{"compound": "CaAg2Sn", "space_group": "Pmmn", "method": "DFT-r2SCAN", "remark": "metallic, and in good metals electrons carry most of the heat", "bulk over shear modulus": 2.20, "longitudinal sound speed [km/s]": 3.01, "transverse sound speed [km/s]": 1.60, "mean sound speed [km/s]": 1.79, "Debye temperature [K]": 188, "minimum lattice thermal conductivity [W/(m K)]": 0.43}
{"compound": "Cs5AgO2Se", "space_group": "P4/mmm", "method": "r2SCAN+rVV10", "hole mass (in the ab plane) [m_e]": 1.3}
{"compound": "SrPtSn2", "space_group": "Immm", "method": "DFT-r2SCAN", "states at Fermi level with spin-orbit coupling [per eV per atom]": 0.36}
{"compound": "KMo2O2Cl7", "space_group": "C2/c", "method": "r2SCAN+U+rVV10", "gap slope with pressure [meV/GPa]": -87.9, "calculated gap slope with log volume [eV]": 1.22, "calculated least direct gap slope with log volume [eV]": 1.24, "log moment slope with log volume": 0.04, "hydrostatic bulk modulus [GPa]": 13.8}
{"compound": "LaBi3Mn8O20", "space_group": "Pm", "method": "r2SCAN+U", "volume [Å³ per atom]": 11.8}
{"compound": "Sr6AlSb2", "space_group": "P-62m", "method": "r2SCAN+rVV10", "site moments (Al) [μB]": -0.08}
{"compound": "BaMg5As4", "space_group": "P-3m1", "method": "r2SCAN shifted to the HSE06 gap", "refractive index at 589 nm (across c)": 3.45, "refractive index at 589 nm (along c)": 3.83}
{"compound": "Ba2CeReO6", "space_group": "C2/m", "method": "r2SCAN+U", "mean electron effective mass [electron masses]": 10.00}
{"compound": "LiSmS2", "space_group": "R-3m", "method": "DFT-HSE06", "remark": "4f levels left out", "calculated least direct gap [eV]": 3.65}
{"compound": "Tb5DyN6", "space_group": "C2/m", "method": "DFT-r2SCAN", "hole mass (along [101]) [m_e]": 0.48, "hole mass (along b) [m_e]": 0.48, "hole mass (along [10−1]) [m_e]": 0.49}
{"compound": "RbNa2LiF4", "space_group": "Cmcm", "method": "r2SCAN shifted to the HSE06 gap", "refractive index at 589 nm (along a)": 1.39, "refractive index at 589 nm (along b)": 1.39, "refractive index at 589 nm (along c)": 1.38}
{"compound": "U2Ga3Al", "space_group": "P6_3/mmc", "method": "DFT-r2SCAN", "formation energy [eV per atom]": -0.34}